Calculated properties

bare β-Ga₂O₃ (010) surface, surface Ga atom (bonded to 4 O; level with the adsorbate-free surface's top heavy atom; one of 2 alike) beside intact adsorbed acetic acid, coverage = 0.73/nm2 by r²SCAN on r²SCAN+rVV10 geometries (remark: the surface is metastable, as it has a lower form; at best metastable, as a reacted form is lower; a bond of the surface opens) → Bader charge of Ga (ground state) 1.88 e, Bader charge of Ga (with the core hole, counting its charge) 2.26 e, range of the initial-state Ga 2p3/2 shifts over the like atoms (highest less lowest) 0.08 eV
gas-phase reaction Cu(C5Me5)2 → Cu(C5Me5) + C5Me5 by a collision-limit estimate on PBE0-D3(BJ) (remark: not checked against measurements; the functionals disagree widely) → log10 of an upper bound on the high-pressure rate constant in s⁻¹ (200 °C) -5.7, log10 of an upper bound on the high-pressure rate constant in s⁻¹ (300 °C) -1.4, log10 of an upper bound on the high-pressure rate constant in s⁻¹ (400 °C) 1.7
bare tetragonal SrTiO3(001), TiO2-ended, ordered monolayer of the thiol C6H6S (R-SH → RS* + H*, R = phenyl, H* on a surface anion) by r²SCAN+rVV10 on rev-vdW-DF2 geometries (remark: not checked against measurements; a small difference, which magnifies errors) → reaction energy per added molecule (on going from 2.20 to 3.30 per nm², negative if favourable) -1.3 eV
zinc-blende ZnS, Cu-for-Zn substitution, total magnetic moment 1 μB for q = 0 and 0 μB for q = -1 by DD-r²SCAN (remark: the carrier changes its orbital on the way; such barriers missed their lab check, and real ones can be far lower) → Marcus capture barrier (hole capture at charge -1) 1.08 eV
zinc-blende ZnSe (F-43m), Cu on Zn's site, net spin 1 μB at charge 0 and 0 μB at charge -1 by DD-r²SCAN → mass-weighted displacement ΔQ between the charge states (0/-1) 2.40 amu^½ Å, largest displacement of an atom between the charge states (0/-1) 0.09 Å
clean Ge(001)-2×1, reaction GeH3SiH3(g) → GeH2SiH3* + H* (dissociative adsorption) at neighbouring atoms of two dimers in one row (bare Ge and bare Ge), 2.56 nm² cell by r²SCAN+rVV10 (remark: not checked against measurements) → adsorption energy before reaction (negative if bound) -0.61 eV, reaction energy (from the separated reactants to the product) -1.64 eV
bond-breaking step that turns adsorbed CH₃CH₂CHC into adsorbed CH₃CHCHC plus hydrogen adatom on Co/Si-terminated CoSi₂(110) by harmonic transition-state theory on RPBE//rev-vdW-DF2 → log10 of the forward rate constant in s⁻¹ (200 °C) 0.1, log10 of the forward rate constant in s⁻¹ (300 °C) 2.2, log10 of the forward rate constant in s⁻¹ (400 °C) 3.6, log10 of the backward rate constant in s⁻¹ (300 °C, per site at unit coverages) 7.5
Pca2_1 Hf₀.₅Zr₀.₅O₂ (101) slab in vacuum (8 cation layers), P ∥ c, alt. Hf/Zr planes, O swapped for 2 F on both sides, 2× per side per 37 Å² by one-shot HSE06 on r²SCAN+rVV10 orbitals and geometries (remark: not checked against measurements; it may have no barrier to the lower form; only metastable; the k-mesh can miss a band edge) → electron affinity (polarization's positive face) 3.98 eV